Calculated properties

hybrid DFT (HSE06) predicts that Mg_C-S_C in diamond (C) (charge +1, spin 1/2, about C3v symmetry, nucleus: S with 3 C at 1.75 Å and 1 Mg at 2.16 Å, part of the defect, 2.52 Å from the atom with the most spin) has a quadrupole coupling constant (QCC) eQV_zz/h for sulfur-33 of 19.9 MHz, a quadrupole asymmetry parameter of 0.00, a spin density integrated over the atom's Voronoi cell of 0.101 electrons, a local s-channel spin population (PAW-sphere projection) of 0.051 electrons, a p-orbital spin population in the atom's PAW sphere of 0.087 electrons and a d-orbital spin population in the atom's PAW sphere of -0.019 electrons.
PBEsol on HSE06 geometries gives Pt_Si-S_Si in c-Si (charge +1, spin 1/2, about C1 symmetry, nucleus: S with 3 Si at 2.33 Å and 1 Pt at 2.45 Å, part of the defect, 2.45 Å from the atom with the most spin) a quadrupole coupling constant (QCC) eQV_zz/h for sulfur-33 of 14.7 MHz and a spin density integrated over the atom's Voronoi cell of 0.025 electrons.
r²SCAN on HSE06 geometries predicts that Al_Ge-S_Ge in α-Ge (at the measured lattice, charge 0, spin 1/2, about C3v symmetry, nucleus: S with 1 Al at 2.41 Å and 3 Ge at 2.51 to 2.52 Å, part of the defect, 2.51 Å from the atom with the most spin) (remark: the cell is far too small for this state; sensitive to the k-mesh) has a quadrupole coupling constant (QCC) eQV_zz/h for sulfur-33 of 8.76 MHz and a spin density integrated over the atom's Voronoi cell of 0.056 electrons.
r²SCAN on HSE06 geometries gives S_O-V_O in zincite (OZn) (charge +1, spin 1/2, about Cs symmetry, nucleus: S with 4 Zn at 2.24 to 2.30 Å, part of the defect, 2.24 Å from the atom with the most spin) (remark: this charge is never the stable one) a quadrupole coupling constant (QCC) eQV_zz/h for sulfur-33 of -5.66 MHz and a spin density integrated over the atom's Voronoi cell of 0.048 electrons.
DD-PBE0 on HSE06 geometries predicts that S_O-F_i in monoclinic HfO2 (charge 0, spin 1/2, on the O site with 3 Hf at a mean 2.08 Å, about C1 symmetry, nucleus: S with 3 O at 2.24 to 2.53 Å, 4 Hf at 2.45 to 2.64 Å and 1 F at 2.54 Å, part of the defect and with the most spin) (remark: this charge is never the stable one) has a quadrupole coupling constant (QCC) eQV_zz/h for sulfur-33 of -29.6 MHz and a spin density integrated over the atom's Voronoi cell of 0.515 electrons.
hybrid DFT (HSE06) predicts that Mg_Al-S_N in wurtzite AlN (P63mc, no. 186) (charge +1, spin 1/2, about Cs symmetry, nucleus: S with 3 Al at 2.19 to 2.22 Å and 1 Mg at 2.35 Å, part of the defect, 3.16 Å from the atom with the most spin) (remark: the sign means little, as η is near 1) has a quadrupole coupling constant (QCC) eQV_zz/h for sulfur-33 of -3.76 MHz and a quadrupole asymmetry parameter of 0.98.
hybrid DFT (HSE06) gives S_O in rock-salt MgO (charge +1, spin 1/2, about D2h symmetry, nucleus: S with 6 Mg at 2.31 to 2.33 Å, part of the defect and with the most spin) a quadrupole coupling constant (QCC) eQV_zz/h for sulfur-33 of -37.4 MHz, a quadrupole asymmetry parameter of 0.05, a spin density integrated over the atom's Voronoi cell of 0.484 electrons, a local s-channel spin population (PAW-sphere projection) of 0.009 electrons and a p-orbital spin population in the atom's PAW sphere of 0.345 electrons.